According to PET-OMAD-S (machine-learned potential), Mg2Hg4STe5 in P3m1 has a ΔH_f of -0.37 eV atom⁻¹.
At the HSE06 level, tetragonal sodium silver carbide NaAgC2 in P4/mmm, tetragonal shows a ΔH_f of 0.39 eV atom⁻¹.